Calculated properties

LC-ωPBE-D3(BJ)/SMD//B3LYP-D4 run on the aqueous cleavage of the Si-Ge bond of SiH3-GeH3 (a cluster model of SiGe) by water, 3 further explicit waters, in pure water, direct path with no adduct (remark: this method missed its lab check; in ωB97M-V/SMD it lies below a neighboring minimum, so is no barrier from that side) finished: Gibbs energy of the second transition state relative to the separated reactants (2 H transfers, 25 °C) = 99.8 kJ/mol